Computed values

formula	case	method	result
Mg-doped polar orthorhombic (Pca2_1) ZrO2 with Mg on 3.12% of cation sites, compensating vacancies on 1.56% and uncompensated vacancies on 1.56% of the O sites	stress-free, one quasi-random Zr31MgO62 cell	r2SCAN+rVV10	effective coordination number of Mg 5.6; mean bond length of Mg 2.108 Å; effective coordination number of Zr 6.6; mean bond length of Zr 2.142 Å; effective coordination number of O 3.4; mean bond length of O 2.140 Å
P21/c monoclinic phase of Hf0.5Zr0.5O2 with Mg dopants on 3.12% of cation sites and Ta co-dopants on 6.25%	stress-free, one quasi-random Zr15Hf14Ta2MgO64 cell	r2SCAN+rVV10	effective coordination number of Mg 6.3; mean bond length of Mg 2.159 Å; effective coordination number of O 3.4; mean bond length of O 2.126 Å